Calculated properties

HSE06 predicts that a P vacancy with added O near the interface of Al2O3 on In-terminated InP(001) (2.0 Å into the InP from interface 1, the upper cation-terminated (001) face of InP against Al2O3) (remark: one site in one model; a metastable level; includes a wider rearrangement of the stack; this method missed its lab check) has a thermodynamic charge transition level ε(+1/0) referenced to the InP valence band maximum of 1.32 eV and a thermodynamic charge transition level ε(0/-1) referenced to the InP valence band maximum of 0.79 eV.
TASK predicts that an O-vacancy defect close to the HfO2-on-InP(001) interface (InP termination: In) (3.3 Å into the amorphous HfO2 from interface 1, the upper cation-terminated (001) face of InP against HfO2, at a site bonded to 4 Hf) (remark: one site in one model; one charge is only metastable; the same calculation in HSE06 missed its lab check) has a thermodynamic charge transition level ε(+1/0) referenced to the InP valence band maximum of 2.07 eV.